First-principles data

compound  space group  case  lab value  method  remark  result
WCr2PtC  P4/mmm  (001) biaxial strain, ε = -0.5%  -  DFT (LDA)  -  DOS within ~0.4 eV of E_F 0.984 states/eV per atom; largest atomic spin magnetic moment 0.875 μB
Ta4GaB  P4/mcc  -  -  DFT-r2SCAN  -  DOS within ~0.4 eV of E_F 0.453 states/eV per atom
CoIn2  Fddd  at 5 GPa  -  vdW-DF-cx  -  DOS within ~0.4 eV of E_F 0.897 states/eV per atom
Pt6Mn5Fe  C2/m  -  -  BEEF-vdW  -  DOS within ~0.4 eV of E_F 1.026 states/eV per atom; spin polarization near E_F -5.01 %; largest atomic spin magnetic moment 3.545 μB
MgNi2Te3  P6_322  (0001) biaxial strain, ε = +0.8%  -  PBEsol+SOC  -  DOS within ~0.4 eV of E_F 0.603 states/eV per atom; strain-induced change in total energy 0.882 meV per atom; average in-plane stress (σ_xx + σ_yy)/2 (tensile > 0) 0.926 GPa
Zr3Au3Zn3Al2Ga  P-1  -  -  DFT-PBEsol  -  DOS within ~0.4 eV of E_F 0.502 states/eV per atom
MnFe8Ni3  Pmmm  -  -  DFT-PBEsol  -  DOS within ~0.4 eV of E_F 1.105 states/eV per atom; spin polarization near E_F -30.42 %; Hill-averaged shear modulus G_H 75.76 GPa; Hill-averaged Young's modulus 201.1 GPa; largest atomic spin magnetic moment 2.885 μB; Voigt-Reuss-Hill Poisson ratio ν_VRH 0.327
V12Ga2SiGe  Fm-3  -  -  DFT-r2SCAN  -  DOS within ~0.4 eV of E_F 1.261 states/eV per atom
La4CoBi2  P2_1/m  -  -  HSE12  -  DOS within ~0.4 eV of E_F 0.516 states/eV per atom; energy relative to the I4/mmm phase 52.90 meV per atom
Hf2Zr2NbS10  P3m1  -  -  DFT (LDA)  -  DOS within ~0.4 eV of E_F 0.201 states/eV per atom
SrCaIr3Rh  R-3m  R-3m order with 25% unlike pairs  -  mBEEF  -  DOS within ~0.4 eV of E_F 0.975 states/eV per atom
Y6In3O2  I4/mmm  (001) biaxial strain, ε = +0.8%  -  r2SCAN+D3(BJ)-ATM  -  DOS within ~0.4 eV of E_F 0.465 states/eV per atom; strain-induced change in total energy 1.133 meV per atom; average in-plane stress (σ_xx + σ_yy)/2 (tensile > 0) 1.006 GPa
Zn2SbMn3O8  R-3m  -  -  PBEsol+SOC  not the ground state  DOS within ~0.4 eV of E_F 0.263 states/eV per atom; largest atomic spin magnetic moment 4.154 μB; largest magnitude of the atomic orbital moment μ_L 0.008 μB
NiTi  P-3  +0.5% uniaxial deformation along [0001]  -  DFT-r2SCAN  -  DOS within ~0.4 eV of E_F 1.073 states/eV per atom; strain-induced change in total energy 0.076 meV per atom; stress along the uniaxial loading direction (positive for tension) 0.419 GPa
Ti3Pd2Ni2P4  Pm  in the Zr3Pd2Ni2P4 lattice  -  DFT-r2SCAN  -  DOS within ~0.4 eV of E_F 0.463 states/eV per atom
TlInCuCl2Br2  Cmmm  -  -  SG4  doubtful: the average over energy may be far from the value at the Fermi level itself, and can even change the other way  DOS within ~0.4 eV of E_F 0.447 states/eV per atom
TiPdGe  Pnma  -0.5% uniaxial strain along [001]  -  BEEF-vdW  doubtful: the average over energy may be far from the value at the Fermi level itself, and can even change the other way  DOS within ~0.4 eV of E_F 0.497 states/eV per atom
Zn5CuSiO8  Immm  -  -  DFT-PBEsol  -  DOS within ~0.4 eV of E_F 0.114 states/eV per atom; spin polarization near E_F -10.71 %
Ir3Pt9Al4  Amm2  -  -  DFT-PBEsol  -  DOS within ~0.4 eV of E_F 0.638 states/eV per atom
C8H6P2O2Te4  P-1  at 1.5 GPa  -  r2SCAN+D3(BJ)  -  DOS within ~0.4 eV of E_F 0.098 states/eV per atom
C12H12Cl4AuN2  P-1  at 0.5 GPa  -  rVV10  -  DOS within ~0.4 eV of E_F 0.107 states/eV per atom
NbWC2  Pmm2  +3% uniaxial deformation along [100]  -  WC  -  DOS within ~0.4 eV of E_F 0.545 states/eV per atom
Os2Au5Si  Pbam  -  -  DFT (LDA)  -  DOS within ~0.4 eV of E_F 0.608 states/eV per atom
ordered TiS1.25Se0.5Te0.25  P3m1  in the Mo4S5Se2Te lattice  -  TASK  -  DOS within ~0.4 eV of E_F 0.393 states/eV per atom; spin polarization near E_F 28.27 %; largest atomic spin magnetic moment 0.710 μB
Y6NbSe12  R-3  -  -  DFT-HSE06  -  DOS within ~0.4 eV of E_F 0.419 states/eV per atom
TiPtO4  P2/m  -  -  AM05  -  DOS within ~0.4 eV of E_F 0.129 states/eV per atom
Ti2Nb2WRu3  P4mm  P4mm-type order, 17% pairs of dissimilar atoms  -  HSE12s  -  DOS within ~0.4 eV of E_F 0.376 states/eV per atom
Co6BSnPb  P4/nmm  -  -  DFT-PBEsol  -  DOS within ~0.4 eV of E_F 1.284 states/eV per atom; spin polarization near E_F -23.07 %; largest atomic spin magnetic moment 0.414 μB; energy relative to the F-43m ordering -4.259 meV per atom
Zr5Ge3  P63/mcm  -1% biaxial strain in the (0001) plane  -  DFT-r2SCAN  -  DOS within ~0.4 eV of E_F 0.498 states/eV per atom; strain-induced change in total energy 4.250 meV per atom; average in-plane stress (σ_xx + σ_yy)/2 (tensile > 0) -3.409 GPa
Sc2In3B2N7  I4mm  -  -  DFT-PBEsol  -  DOS within ~0.4 eV of E_F 0.281 states/eV per atom
Cr3Se4  P-1  -  Cr3Se4 (C2/m): ordered moment 4 μB (for Cr, 4.2 K, Cr I site)  DFT-PBEsol  -  DOS within ~0.4 eV of E_F 0.498 states/eV per atom; largest atomic spin magnetic moment 2.681 μB
MnAl12  Im-3  -1.5% biaxial strain in the (001) plane  -  LAK  -  DOS within ~0.4 eV of E_F 0.251 states/eV per atom